amorphous HfO2 with 6.7 OH/nm², reaction Hf(NMe2)4 → HfC8H24N4(H)* (in which the surface's O-H bond parts, with what it took from the surface in brackets; Hf(NMe2)4 = tetrakis(dimethylamido)hafnium) at a full inhibitor layer of phenylphosphonic acid (bound by PhPO3H2 + OH* → PC6H5O3* + H* + H2O; 3.3 per nm²), less one molecule per cell,, supercell area of 1.19 nm²
functional: r2SCAN+rVV10
remark: one patch of a glass that a learned potential made
Bader charge of the reacting O atom at the transition state: -1.33 e
Bader charge of the reacting H atom at the transition state: 0.60 e
Bader charge of the reacting N atom at the transition state: -1.22 e

bare Ru(0001) surface, reaction PC4H11O3* + PC4H10O3* → P2C8H19O5* + H2O* at a full inhibitor layer of butylphosphonic acid (bound by BuPO3H2 → PC4H10O3* + ½ H2; 5.7 per nm²), supercell area of 1.57 nm²
functional: transition-state theory on optB88-vdW//r2SCAN+rVV10
remark: r2SCAN+rVV10 missed its lab check on layers' densities and losses; a lower path may exist; other bonds change too; the products may lie far above their lowest places; with estimated vibrations
log10 of the reverse rate constant in s⁻¹ (250 °C): 6.8

amorphous SiO2 with 4.1 OH/nm², bis(cyclopentadienyl)nickel adsorbed on a full inhibitor layer of (dimethylamino)trimethylsilane (bound by SiMe3(NMe2) + H* → SiC3H9* + C2H7N; 2.8 per nm²), lateral cell area 1.45 nm², under 10 Pa of gas
functional: transition-state theory on rev-vdW-DF2//r2SCAN+rVV10
remark: not checked against measurements; one patch of a glass that a learned potential made; the slab has a lower form; with estimated vibrations
log10 of the equilibrium fractional coverage by the intact molecule, ignoring reactions (250 °C): -8.4

TiN(111) + 1 ML O (next-layer N sites) + 1/3 ML H (on O), reaction O-H* + Mo(cht)(CO)3 → O-Mo(CO)3(cht·H)* (Mo(cht)(CO)3 = tricarbonyl(cycloheptatriene)molybdenum), lateral cell area 0.93 nm², under 10 Pa of gas
functional: transition-state theory on optB88-vdW//r2SCAN+rVV10
remark: r2SCAN+rVV10 missed its lab check on sticking probabilities; a higher saddle may lie on the way; a lower path may exist; a structure isn't fully relaxed; crowded by its periodic images; the product can fall back, so it assumes a further step that takes 1 s
log10 of the net rate per site in s⁻¹, ignoring competing reactions (150 °C): -6.5
log10 of the net rate per site in s⁻¹, ignoring competing reactions (250 °C): -8.0
log10 of the net rate per site in s⁻¹, ignoring competing reactions (350 °C): -9.0
log10 of the net rate per site in s⁻¹, ignoring competing reactions (450 °C): -9.7

W(110), with half a layer of O in threefold hollows (2×1), reaction Mo(CO)6 → Mo(CO)5* + CO*, 1.13 nm² cell
functional: r2SCAN+rVV10
remark: this method missed its lab check on barriers
transition-state energy (relative to the separated reactants): -0.87 eV

bare Cu(111) surface, reaction [C6H12BO2]* + HfCl4 → Cl* + [C6H12BO2]HfCl3* at a full inhibitor layer of pinacolborane (bound by HBpin → BC6H12O2* + ½ H2; 2.7 per nm²), lateral cell area 1.48 nm², under 10 Pa of gas
functional: transition-state theory on r2SCAN+rVV10
remark: not checked against measurements; from a constrained structure, not a true saddle; the top may be a constrained point on the way into the layer; with estimated vibrations
Arrhenius activation energy of the reaction from the adsorbed state (250 °C): 1.52 eV
log10 of the prefactor of the reaction from the adsorbed state in s⁻¹ (250 °C): 13.1
log10 of the rate constant of the reaction from the adsorbed state in s⁻¹ (250 °C): -1.6
log10 of the reverse rate constant in s⁻¹ (250 °C): 1.3
log10 of the forward rate per site in s⁻¹, ignoring the reverse reaction (250 °C): -11.6

bare Mo(110) surface, AlCl3 adsorbed on a full inhibitor layer of butanethiol (bound by BuSH → C4H9S* + ½ H2; 5.9 per nm²), less one molecule per cell,, supercell area of 1.54 nm²
functional: transition-state theory on r2SCAN+rVV10
remark: not checked against measurements; it binds more strongly between the inhibitors; with estimated vibrations
Arrhenius activation energy of molecular desorption (250 °C): 0.40 eV
log10 of the prefactor of molecular desorption in s⁻¹ (250 °C): 16.9
log10 of the rate constant of molecular desorption in s⁻¹ (150 °C): 12.1
log10 of the rate constant of molecular desorption in s⁻¹ (250 °C): 13.0

amorphous Al2O3 with 7.2 OH/nm², reaction [C6H5N]H* + InMe3 → [C6H5N]InMe2* + CH4 (InMe3 = trimethylindium) at a full inhibitor layer of aniline (bound by aniline + OH* → C6H6N* + H2O; 4.5 per nm²), less one molecule per cell,, lateral cell area 1.11 nm², under 10 Pa of gas
functional: transition-state theory on HSE06-D3(BJ)//r2SCAN+rVV10
remark: not checked against measurements; one patch of a glass that a learned potential made; the slab has a lower form; with estimated vibrations
log10 of the net rate per site in s⁻¹, ignoring competing reactions (150 °C): -6.6
log10 of the net rate per site in s⁻¹, ignoring competing reactions (250 °C): -5.7
log10 of the net rate per site in s⁻¹, ignoring competing reactions (350 °C): -5.0

disordered RuO2 layer on Ru(0001), with 3.8 OH per nm² (a model of ruthenium's native oxide), carrying the product of O-H* + Mo(NMe2)4 → O-Mo(NMe2)3* + HNMe2, reaction Mo(NMe2)3* + H2 → MoH(NMe2)2* + HNMe2, lateral cell area 1.57 nm², under 10 Pa of gas
functional: transition-state theory on r2SCAN+rVV10
remark: not checked against measurements; one patch of a glass that a learned potential made; the precursor's own reaction is doubtful
Arrhenius activation energy of the reaction from the adsorbed state (250 °C): 1.77 eV
log10 of the prefactor of the reaction from the adsorbed state in s⁻¹ (250 °C): 10.3
log10 of the rate constant of the reaction from the adsorbed state in s⁻¹ (250 °C): -6.8
log10 of the reverse rate constant in s⁻¹ (250 °C): 0.4
Arrhenius activation energy of desorption of the gaseous product (250 °C): 0.73 eV
log10 of the prefactor of desorption of the gaseous product in s⁻¹ (250 °C): 17.8